Relaxed structures from a DFT study of interstitial H at the C core of the 90° Shockley partial in SiC (F-43m)

They can include metastable forms and reference structures, such as a clean host or a free molecule. Learned potentials proposed many of the starting structures, and made any amorphous part.

The defect in the dipole's cell (C288HSi288, charge -3), relaxed in r2SCAN:
577
Lattice="15.0888 -15.1411 0.0158 16.9147 15.1411 -0.0209 0 0 12.3218" pbc="T T T"
Si 17.459 -12.281 0.011
C 17.395 -10.395 0.009
Si 13.833 -9.777 0.009
C 8.438 -7.89 0.014
C 13.818 -7.885 0.008
C 19.135 -7.864 0.007
Si 15.602 -7.251 0.009
Si 20.905 -7.243 0.005
C 15.634 -5.367 0.011
C 20.925 -5.373 0.013
Si 22.7 -4.771 0.024
Si 6.603 -4.699 0.009
Si 12.085 -4.717 0.005
Si 17.418 -4.729 0.011
C 22.754 -2.889 0.032
C 27.868 -2.925 0.006
C 6.528 -2.804 0.006
C 12.187 -2.829 0.005
C 17.51 -2.846 0.015
Si 2.882 -2.196 0.009
Si 14.022 -2.202 0.009
Si 19.297 -2.213 0.014
C 2.626 -0.307 0.031
C 14.278 -0.318 0.011
C 19.488 -0.327 0.022
Si 0.821 0.322 0.002
Si 16.073 0.322 0.005
Si 21.288 0.283 0.012
Si 6.055 0.363 0.016
C 16.272 2.211 0.007
C 21.642 2.166 0.009
C 27.276 2.159 0.004
C 11.07 2.342 -0.003
Si 23.524 2.721 0.049
Si 18.072 2.841 0.007
Si 29.045 2.831 -0.009
Si 12.826 2.893 0.005
C 18.152 4.737 0.006
C 23.541 4.664 0.02
C 12.868 4.761 0.008
Si 25.342 5.319 -0.001
Si 14.633 5.373 0.005
Si 19.948 5.355 0.008
C 9.341 7.247 -0.002
C 14.64 7.253 0.004
C 19.967 7.256 0.002
Si 11.109 7.854 0.017
Si 16.405 7.886 -0.001
Si 21.758 7.883 0.003
C 11.09 9.714 0.04
C 16.37 9.774 -0.009
C 21.734 9.789 -0.007
Si 12.836 10.353 0.001
Si 18.133 10.408 -0.011
C 18.039 12.299 -0.019
Si 14.487 12.906 -0.017
Si 24.531 -2.319 0.142
Si 10.912 0.492 0.143
C 25.055 -0.502 0.555
Si 8.816 0.502 1.168
C 26.599 -0.496 1.306
C 13.062 -12.935 1.544
Si 14.818 -12.292 1.549
C 14.739 -10.405 1.548
C 20.031 -10.363 1.533
Si 11.125 -9.807 1.548
Si 16.505 -9.766 1.549
C 11.125 -7.891 1.546
C 16.488 -7.883 1.548
C 21.776 -7.877 1.542
Si 12.923 -7.254 1.55
Si 18.257 -7.242 1.548
C 18.285 -5.365 1.55
C 7.548 -5.302 1.546
Si 9.366 -4.666 1.511
C 9.405 -2.738 1.452
Si 26.97 -2.33 1.541
Si 11.333 -2.155 1.53
C 22.124 -0.375 1.514
Si 30.205 0.312 1.515
C 3.263 2.231 1.533
C 13.645 2.217 1.547
C 8.448 2.319 1.469
Si 26.263 2.722 1.541
Si 15.424 2.846 1.549
Si 4.984 2.909 1.518
Si 10.202 2.945 1.528
C 15.497 4.736 1.546
C 26.239 4.662 1.534
C 10.221 4.796 1.541
Si 6.698 5.408 1.511
Si 11.994 5.377 1.546
Si 17.276 5.367 1.545
C 22.666 7.248 1.545
C 17.294 7.261 1.541
Si 13.754 7.868 1.545
Si 19.074 7.891 1.54
C 13.724 9.743 1.543
C 19.046 9.789 1.533
Si 15.471 10.392 1.533
Si 20.826 10.429 1.532
C 15.388 12.276 1.521
Si 17.122 12.929 1.522
C 16.914 14.821 1.522
Si 23.547 -7.287 1.552
Si 7.542 -7.237 1.555
C 12.958 -5.357 1.551
C 23.543 -5.441 1.56
Si 25.296 -4.835 1.615
Si 14.762 -4.729 1.551
Si 20.059 -4.743 1.552
C 20.136 -2.864 1.55
C 3.831 -2.812 1.553
C 14.862 -2.841 1.558
Si 21.91 -2.263 1.559
Si 16.671 -2.202 1.557
Si 5.616 -2.145 1.568
C 5.343 -0.255 1.613
C 11.751 -0.301 1.596
C 16.88 -0.316 1.56
Si 3.489 0.345 1.563
Si 13.495 0.324 1.57
Si 18.677 0.32 1.553
C 24.374 2.1 1.641
C 18.937 2.209 1.552
Si 20.771 2.82 1.555
C 20.838 4.721 1.552
Si 22.65 5.32 1.562
C 11.993 7.24 1.554
C 25.268 -2.995 1.695
Si 23.9 0.225 1.819
C 9.091 -0.279 2.896
Si 27.415 0.262 2.934
Si 8.601 -2.109 3.024
C 29.3 -0.338 3.001
Si 21.324 0.273 3.05
Si 7.58 2.95 3.017
C 7.58 4.805 3.046
Si 14.475 12.914 3.046
C 15.721 -12.925 3.088
Si 17.468 -12.282 3.093
C 12.05 -10.424 3.085
C 17.396 -10.399 3.088
Si 13.831 -9.78 3.087
Si 19.149 -9.753 3.084
C 8.439 -7.887 3.093
C 13.82 -7.889 3.087
C 19.13 -7.883 3.087
Si 15.602 -7.252 3.088
Si 20.893 -7.265 3.084
Si 10.233 -7.233 3.084
C 15.638 -5.366 3.09
C 20.9 -5.411 3.09
C 10.253 -5.308 3.072
Si 22.667 -4.838 3.094
Si 12.075 -4.707 3.09
Si 17.424 -4.727 3.09
Si 6.655 -4.641 3.092
C 22.671 -3.016 3.09
C 27.861 -2.909 3.086
C 12.155 -2.81 3.102
C 17.524 -2.846 3.091
C 6.646 -2.672 3.092
Si 2.877 -2.198 3.087
Si 14.014 -2.193 3.102
Si 19.313 -2.215 3.091
C 2.637 -0.306 3.088
C 14.276 -0.313 3.128
C 19.523 -0.328 3.082
Si 0.839 0.324 3.071
Si 10.866 0.346 3.096
Si 16.072 0.322 3.112
C 11.014 2.239 3.065
C 16.274 2.214 3.092
C 21.647 2.163 3.108
C 27.247 2.161 3.051
C 5.823 2.354 3.07
Si 12.792 2.85 3.082
Si 18.074 2.848 3.091
Si 29.033 2.818 3.054
C 12.849 4.732 3.085
C 18.156 4.743 3.087
C 23.543 4.679 3.121
Si 25.346 5.324 3.08
Si 9.345 5.401 3.076
Si 14.623 5.359 3.085
Si 19.952 5.363 3.089
C 14.634 7.241 3.083
C 9.34 7.254 3.084
C 19.976 7.27 3.082
Si 11.112 7.845 3.098
Si 16.401 7.88 3.08
Si 21.771 7.901 3.081
C 11.097 9.695 3.118
C 16.369 9.768 3.073
C 21.765 9.828 3.073
Si 12.834 10.354 3.084
Si 18.131 10.405 3.072
C 18.038 12.295 3.062
Si 24.357 -2.348 3.245
Si 6.02 0.503 3.216
Si 23.525 2.751 3.174
C 23.851 -0.517 3.691
Si 8.11 0.51 4.253
C 22.311 -0.497 4.42
C 26.761 -0.384 4.504
C 13.043 -12.94 4.615
Si 14.809 -12.299 4.625
C 14.735 -10.409 4.628
C 20.03 -10.359 4.633
Si 11.146 -9.783 4.627
Si 16.502 -9.769 4.628
C 11.136 -7.877 4.623
C 16.486 -7.885 4.629
C 21.777 -7.875 4.625
Si 23.547 -7.277 4.64
Si 7.543 -7.235 4.635
Si 12.93 -7.248 4.626
Si 18.255 -7.246 4.628
C 12.966 -5.355 4.625
C 18.284 -5.37 4.63
C 23.545 -5.425 4.646
C 7.549 -5.304 4.632
Si 20.057 -4.755 4.63
Si 9.363 -4.668 4.623
Si 14.769 -4.727 4.631
C 20.133 -2.884 4.631
C 3.814 -2.831 4.622
C 14.878 -2.844 4.633
C 9.398 -2.739 4.622
Si 21.908 -2.32 4.619
Si 26.968 -2.275 4.61
Si 16.689 -2.2 4.633
Si 5.581 -2.146 4.628
C 16.926 -0.316 4.637
Si 3.428 0.337 4.647
Si 18.728 0.32 4.628
Si 30.164 0.308 4.562
C 3.257 2.231 4.623
C 13.632 2.221 4.629
C 18.942 2.212 4.63
C 8.437 2.323 4.553
Si 15.419 2.847 4.629
Si 20.768 2.822 4.632
Si 26.336 2.803 4.624
Si 4.98 2.914 4.622
Si 10.196 2.901 4.603
C 15.493 4.737 4.627
C 20.837 4.725 4.631
C 26.278 4.709 4.615
C 10.216 4.768 4.613
Si 22.644 5.339 4.643
Si 6.699 5.407 4.597
Si 11.988 5.365 4.627
Si 17.275 5.366 4.626
C 11.992 7.228 4.633
C 17.292 7.259 4.622
C 22.663 7.259 4.626
Si 13.753 7.862 4.623
Si 19.072 7.887 4.621
C 13.725 9.736 4.618
C 19.042 9.782 4.612
Si 15.469 10.393 4.61
Si 20.82 10.42 4.612
C 15.382 12.284 4.593
Si 17.119 12.931 4.597
C 16.903 14.824 4.58
Si 25.306 -4.829 4.671
C 25.286 -2.982 4.709
Si 11.291 -2.156 4.659
C 5.17 -0.282 4.683
C 11.564 -0.27 4.702
Si 13.425 0.338 4.657
C 24.557 2.138 4.717
Si 25.006 0.249 4.898
C 7.827 -0.282 5.963
Si 27.578 0.256 6.048
C 27.862 -2.925 6.145
Si 8.325 -2.139 6.097
C 19.629 -0.331 6.122
C 29.377 -0.342 6.113
Si 21.516 0.264 6.085
C 21.686 2.164 6.144
C 27.271 2.154 6.149
C 5.874 2.26 6.147
Si 29.042 2.827 6.147
Si 7.59 2.937 6.106
C 7.579 4.794 6.132
C 18.039 12.299 6.142
Si 14.48 12.905 6.131
C 15.712 -12.926 6.168
Si 17.459 -12.281 6.172
C 12.054 -10.417 6.167
C 17.395 -10.394 6.17
Si 13.833 -9.777 6.17
Si 19.147 -9.735 6.166
C 8.441 -7.884 6.175
C 13.82 -7.884 6.169
C 19.136 -7.864 6.168
Si 10.237 -7.243 6.164
Si 15.604 -7.249 6.17
Si 20.905 -7.243 6.167
C 15.641 -5.364 6.172
C 20.927 -5.373 6.173
C 10.268 -5.332 6.152
Si 22.7 -4.773 6.188
Si 6.604 -4.698 6.171
Si 12.088 -4.715 6.166
Si 17.428 -4.725 6.172
C 22.758 -2.893 6.188
C 6.528 -2.803 6.168
C 12.189 -2.827 6.166
C 17.535 -2.841 6.172
Si 2.881 -2.196 6.17
Si 14.026 -2.199 6.17
Si 19.336 -2.211 6.168
C 2.624 -0.307 6.192
C 14.283 -0.315 6.172
Si 0.818 0.322 6.162
Si 16.082 0.325 6.164
Si 6.056 0.363 6.178
C 16.274 2.214 6.168
C 11.069 2.343 6.159
Si 18.076 2.844 6.167
Si 23.542 2.757 6.209
Si 12.824 2.895 6.167
C 18.154 4.738 6.167
C 23.548 4.685 6.178
C 12.867 4.762 6.17
Si 25.349 5.328 6.16
Si 9.345 5.391 6.152
Si 14.632 5.375 6.167
Si 19.95 5.354 6.17
C 9.34 7.246 6.162
C 14.639 7.254 6.166
C 19.968 7.256 6.164
Si 11.11 7.844 6.173
Si 16.404 7.887 6.161
Si 21.758 7.885 6.166
C 11.093 9.696 6.188
C 16.369 9.774 6.153
C 21.734 9.79 6.155
Si 12.834 10.349 6.154
Si 18.133 10.409 6.151
Si 24.537 -2.328 6.3
Si 10.909 0.493 6.306
C 25.079 -0.508 6.656
Si 8.816 0.503 7.331
C 26.617 -0.507 7.422
C 9.406 -2.737 7.613
C 8.447 2.32 7.631
C 13.054 -12.938 7.701
Si 14.812 -12.295 7.709
C 14.738 -10.406 7.709
C 20.031 -10.361 7.694
Si 11.127 -9.807 7.709
Si 16.504 -9.765 7.71
C 11.127 -7.891 7.707
C 16.49 -7.882 7.71
C 21.775 -7.873 7.704
Si 12.925 -7.253 7.711
Si 23.544 -7.279 7.717
Si 7.543 -7.237 7.717
Si 18.26 -7.239 7.709
C 12.961 -5.356 7.711
C 18.292 -5.361 7.712
C 23.542 -5.432 7.727
C 7.549 -5.301 7.708
Si 9.367 -4.665 7.672
Si 14.766 -4.727 7.711
Si 20.069 -4.733 7.716
C 20.159 -2.855 7.714
C 3.83 -2.812 7.715
C 14.871 -2.839 7.715
Si 26.972 -2.337 7.687
Si 11.334 -2.154 7.69
Si 16.687 -2.2 7.71
Si 21.944 -2.241 7.731
Si 5.615 -2.145 7.729
C 22.195 -0.363 7.685
C 16.921 -0.316 7.696
Si 3.487 0.346 7.724
Si 13.497 0.326 7.728
Si 18.745 0.313 7.674
Si 30.18 0.308 7.664
C 3.263 2.232 7.694
C 13.646 2.219 7.708
C 18.957 2.204 7.7
Si 26.261 2.72 7.698
Si 15.425 2.848 7.709
Si 20.793 2.802 7.705
Si 4.984 2.91 7.679
Si 10.202 2.946 7.691
C 15.497 4.738 7.707
C 20.847 4.711 7.706
C 26.245 4.664 7.692
C 10.22 4.796 7.703
Si 22.655 5.323 7.724
Si 6.697 5.411 7.673
Si 11.993 5.378 7.708
Si 17.277 5.367 7.707
C 11.992 7.241 7.716
C 22.667 7.25 7.707
C 17.293 7.261 7.702
Si 13.751 7.871 7.706
Si 19.074 7.89 7.701
C 13.72 9.747 7.702
C 19.045 9.789 7.695
Si 15.467 10.394 7.692
Si 20.825 10.429 7.694
C 15.38 12.279 7.676
Si 17.116 12.93 7.679
C 16.899 14.822 7.674
Si 25.304 -4.852 7.76
C 25.292 -3.039 7.812
C 5.341 -0.255 7.775
C 11.752 -0.3 7.756
C 24.389 2.118 7.777
Si 24.015 0.226 7.963
C 9.091 -0.279 9.057
Si 27.385 0.239 9.107
C 15.717 -12.925 9.247
C 12.046 -10.431 9.247
C 17.397 -10.398 9.249
Si 13.828 -9.784 9.248
Si 19.151 -9.749 9.245
C 13.819 -7.891 9.248
C 19.134 -7.876 9.248
Si 15.602 -7.253 9.249
Si 20.9 -7.25 9.247
Si 10.234 -7.235 9.244
C 10.254 -5.309 9.233
Si 12.076 -4.707 9.25
C 27.858 -2.904 9.247
Si 2.873 -2.198 9.247
Si 8.601 -2.109 9.185
C 2.631 -0.305 9.246
C 19.519 -0.328 9.228
C 29.3 -0.338 9.16
Si 0.828 0.323 9.228
Si 21.327 0.275 9.224
C 27.235 2.149 9.213
C 11.014 2.239 9.225
C 16.281 2.211 9.246
C 5.823 2.355 9.231
Si 18.083 2.839 9.243
Si 29.023 2.806 9.215
Si 12.792 2.851 9.243
Si 7.58 2.952 9.178
C 12.849 4.734 9.248
C 18.159 4.736 9.244
C 7.58 4.807 9.207
Si 25.348 5.318 9.241
Si 9.345 5.404 9.238
Si 14.623 5.361 9.246
Si 19.957 5.355 9.246
C 14.633 7.244 9.245
C 9.34 7.257 9.246
C 19.977 7.265 9.24
Si 16.4 7.881 9.241
Si 21.772 7.899 9.243
C 16.365 9.771 9.234
C 21.764 9.826 9.234
Si 12.83 10.36 9.246
Si 18.128 10.406 9.232
C 18.033 12.296 9.221
Si 14.472 12.919 9.206
Si 17.465 -12.281 9.253
C 8.44 -7.89 9.254
C 15.639 -5.367 9.25
C 20.913 -5.39 9.256
Si 22.682 -4.788 9.264
Si 17.425 -4.727 9.251
Si 6.655 -4.642 9.254
C 22.717 -2.944 9.275
C 12.157 -2.81 9.261
C 17.526 -2.846 9.25
C 6.646 -2.672 9.253
Si 14.018 -2.193 9.257
Si 19.316 -2.213 9.25
C 14.287 -0.313 9.278
Si 10.867 0.347 9.256
Si 16.089 0.32 9.254
C 21.655 2.162 9.27
Si 23.536 2.733 9.326
C 23.546 4.671 9.281
Si 11.111 7.849 9.261
C 11.096 9.698 9.281
Si 24.464 -2.304 9.355
Si 6.019 0.504 9.377
C 24.488 -0.524 9.499
Si 8.11 0.511 10.413
Si 30.158 0.304 10.727
C 8.438 2.323 10.713
C 16.902 14.825 10.743
C 13.039 -12.943 10.779
Si 14.806 -12.302 10.786
C 14.733 -10.411 10.789
C 20.031 -10.357 10.794
Si 11.143 -9.788 10.788
Si 16.501 -9.77 10.789
C 11.135 -7.881 10.784
C 16.485 -7.887 10.79
C 21.779 -7.87 10.786
Si 12.928 -7.251 10.786
Si 23.549 -7.267 10.799
Si 7.542 -7.239 10.795
Si 18.254 -7.246 10.789
C 12.963 -5.357 10.786
C 18.278 -5.373 10.793
C 23.55 -5.413 10.808
C 7.548 -5.306 10.793
Si 20.05 -4.752 10.794
Si 25.309 -4.811 10.837
Si 9.363 -4.669 10.783
Si 14.766 -4.729 10.791
C 20.114 -2.889 10.802
C 3.812 -2.831 10.782
C 14.873 -2.846 10.791
C 9.399 -2.74 10.782
Si 21.879 -2.295 10.805
Si 26.99 -2.268 10.792
Si 11.292 -2.157 10.817
Si 16.681 -2.203 10.789
Si 5.58 -2.147 10.788
C 21.923 -0.455 10.804
C 26.883 -0.385 10.755
C 5.168 -0.281 10.842
C 16.909 -0.32 10.791
H 22.988 -0.247 10.754
Si 3.425 0.337 10.806
Si 13.432 0.336 10.812
Si 18.702 0.315 10.783
C 3.256 2.232 10.783
C 13.635 2.22 10.787
C 18.938 2.206 10.789
Si 15.423 2.843 10.785
Si 20.764 2.818 10.794
Si 26.331 2.79 10.789
Si 4.98 2.916 10.782
Si 10.197 2.901 10.763
C 15.495 4.734 10.786
C 20.835 4.722 10.791
C 26.275 4.7 10.778
C 10.217 4.769 10.773
Si 22.645 5.328 10.803
Si 6.7 5.411 10.758
Si 11.988 5.368 10.789
Si 17.277 5.363 10.783
C 11.991 7.234 10.798
C 17.292 7.257 10.78
C 22.664 7.253 10.787
Si 13.752 7.866 10.785
Si 19.072 7.885 10.78
C 13.722 9.74 10.782
C 19.041 9.781 10.772
Si 15.467 10.396 10.772
Si 20.819 10.419 10.772
C 15.379 12.286 10.757
Si 17.117 12.932 10.759
C 25.303 -2.969 10.884
C 11.568 -0.271 10.859
C 24.553 2.111 10.879
Si 25.106 0.225 10.987
C 7.826 -0.282 12.122
C 15.712 -12.926 12.329
C 12.055 -10.416 12.33
Si 19.147 -9.735 12.326
Si 10.234 -7.247 12.324
C 10.266 -5.335 12.313
Si 8.325 -2.139 12.256
C 29.41 -0.341 12.305
Si 27.621 0.268 12.268
C 5.875 2.26 12.307
Si 7.59 2.937 12.266
C 7.58 4.794 12.292
Si 9.347 5.392 12.311
